compound & symmetry & case & method & remark & result \\
\hline
amorphous indium gallium oxide with an atomic In:Ga ratio of 1:5 & - & random atom, defect-free & LAK ΔSCF on r²SCAN geometries & not checked against measurements; a learned potential made the glass & Ga 2p XPS binding-energy shift from the element's mean in the defect-free film (4-site average) -0.03 eV; lowest Ga 2p core-level shift among 4 sites, relative to the mean Ga 2p binding energy of the defect-free film -0.52 eV; Ga 2p core-level binding energy shift relative to the Ga average in the defect-free film (maximum over 4 sites) 0.33 eV; Ga 2p XPS BE shift variability between sites (1 SD, n = 4) 0.36 eV; In 3d XPS binding-energy shift from the element's mean in the defect-free film (4-site average) 0.09 eV; lowest In 3d core-level shift among 4 sites, relative to the mean In 3d binding energy of the defect-free film -0.40 eV \\
gas-phase dissociative ionization e⁻ + Zr(MeCp)Me → ZrMe + MeCp⁺ + 2 e⁻ & - & - & PBE0-D3(BJ)//ωB97X-D3(BJ) & not checked against measurements; a ground state's spin is unsure & 0 K thermochemical threshold energy 12.46 eV \\
first transition state in the aqueous oxidation of the Si-Si bond of SiH(OH)2-SiH3 (a cluster model of silicon) by peracetic acid & - & 3 further explicit waters, etchant at 1 mol/L, multistep oxidation; at this point: Si-O forms and H transfer & B3LYP-D4/C-PCM & - & Si–Si(leaving group) distance 2.358 Å; unsigned wavenumber of the imaginary mode 338 cm-1; Si-O distance (forming bond) 2.193 Å; attack angle relative to the bond to the leaving group 84 deg \\
amorphous In-Ga-Zn-O (In:Ga:Zn = 3:1:1) & - & O atom (neighbours In at 2.07 Å (which has 3 O), Zn at 2.09 Å (4 O), In at 2.12 Å (5 O), In at 2.23 Å (6 O); 3.03 Å from the defect) at an O vacancy (charge +1; the missing O was bonded to 2 In and 1 Zn; nearest metals In at 1.5 Å, In at 2.5 Å, Zn at 2.7 Å, Ga at 3.2 Å and In at 3.5 Å) & LAK on r²SCAN geometries & not checked against measurements; a learned potential made the glass; this form is never the stable one in HSE06 & ¹⁷O isotropic hyperfine coupling constant -57.3 MHz; smallest-magnitude principal value of the ¹⁷O hyperfine tensor -43.5 MHz; principal value of A(¹⁷O) with the second-largest magnitude -43.9 MHz; ¹⁷O hyperfine tensor eigenvalue of greatest magnitude -84.5 MHz \\
orthorhombic BaIn$_2$ & Imma & r2SCAN structure, axes a < b < c & LAK & - & areal ballistic conductance for transport normal to the (001) plane 0.0974 ×10¹⁵ S/m²; areal ballistic conductance for transport normal to the (100) plane 0.134 ×10¹⁵ S/m²; areal ballistic conductance for transport normal to the (010) plane 0.0819 ×10¹⁵ S/m²; areal ballistic conductance for transport normal to the (110) plane 0.126 ×10¹⁵ S/m²; areal ballistic conductance for transport normal to the (101) plane 0.130 ×10¹⁵ S/m²; areal ballistic conductance for transport normal to the (011) plane 0.0955 ×10¹⁵ S/m² \\
gaseous Pb(OH)2 & - & name: dihydroxolead & binary-encounter-Bethe (BEB) theory on Hartree-Fock orbitals with an ωB97M-V threshold & not checked against measurements; too low, as an outer core shell is left out & rate coefficient for ionization by electron impact (Maxwell–Boltzmann distribution, k_BT_e = 2 eV) 1.6e-16 m³/s; rate coefficient for ionization by electron impact (Maxwell–Boltzmann distribution, k_BT_e = 3 eV) 1.4e-15 m³/s; rate coefficient for ionization by electron impact (Maxwell–Boltzmann distribution, k_BT_e = 5 eV) 9.4e-15 m³/s; rate coefficient for ionization by electron impact (Maxwell–Boltzmann distribution, k_BT_e = 10 eV) 4.9e-14 m³/s \\
amorphous-phase InGaZnO$_4$ & - & O atom (bonded to 3 In; 3.03 Å from the defect) at an O vacancy holding one H (charge -1; as H on metal; the missing O was bonded to 3 In and 1 Ga; nearest metals In at 2.1 Å, In at 2.3 Å, Ga at 2.4 Å, In at 2.6 Å and Ga at 3.7 Å) & DFT-r2SCAN & not checked against measurements; a learned potential made the glass; metals trap two of the electrons, and in HSE06 such forms are almost never as stable as charge +1; without the cell's charged background, about 0.2 eV higher per unit of positive charge; with the core hole its sign may differ & initial-state ΔBE(O 1s) vs. the O mean in the defect-free film -0.60 eV; initial-state ΔBE(O 1s) vs. the same atom without the defect -0.04 eV \\
gas-phase reaction SiH3(NsBu2) → SiH2(NsBu2) + H & - & - & ωB97M(2)//PBE0-D3(BJ) & - & bond dissociation enthalpy (BDE) at 298 K 373.2 kJ mol⁻¹ \\